anti-K2NiF4-type Ca4As2O / GLLB-SC / hole mass (harmonic mean over directions): 0.432 m_e
CdI3 (C2), under biaxial strain of +2.4% in the (100) plane / mBEEF / hole mass (harmonic mean over directions): 1.814 m_e / median energy of the optical transitions: 5.319 eV
MgHg2ZnTe4 (R3m) / WC / hole mass (harmonic mean over directions): 0.106 m_e
As2SeTe2 (R-3m) / LDA / hole mass (harmonic mean over directions): 0.257 m_e
C26H10F2N4S2 (P-1), pressure: 1 GPa / r2SCAN+D3(BJ) (remark: doubtful) / hole mass (harmonic mean over directions): 1.614 m_e
post-perovskite gallia / r²SCAN / hole mass (harmonic mean over directions): 1.231 m_e
GaAl7P2As6 (Pm), +1% biaxial strain in the (100) plane / GLLB-SC / hole mass (harmonic mean over directions): 0.331 m_e
ZnTlN3O6 (R3) / vdW-DF-cx (remark: doubtful) / hole mass (harmonic mean over directions): 1.554 m_e
C31H19N3 (Cc), at 1.5 GPa / LDA / hole mass (harmonic mean over directions): 2.695 m_e
SrMgS2O8 (R-3) / HSE06 (remark: doubtful) / hole mass (harmonic mean over directions): 3.003 m_e
Cs2GeCl5Br (I4mm), +3% strain along [001], no Poisson relaxation / HSE06 (remark: doubtful) / hole mass (harmonic mean over directions): 1.904 m_e
MgScAlTe4 (I-4), +1% uniaxial strain parallel to [110] / GLLB-SC (remark: doubtful) / hole mass (harmonic mean over directions): 1.029 m_e
Al3Ga3S6TeSe2 (Cm) / GGA-PBEsol / hole mass (harmonic mean over directions): 0.709 m_e
Ir2Sn2SeS (Pc) / HSE06 (remark: doubtful) / hole mass (harmonic mean over directions): 0.351 m_e
MnPdPtO6 (P-31m) / r2SCAN+rVV10 (remark: not the ground state) / hole mass (harmonic mean over directions): 3.061 m_e / largest spin moment on one atom: 3.035 μB / energy relative to the P312 order: 8.243 meV/atom
HfTiSnS6 (P3m1) / r2SCAN+rVV10 / hole mass (harmonic mean over directions): 0.933 m_e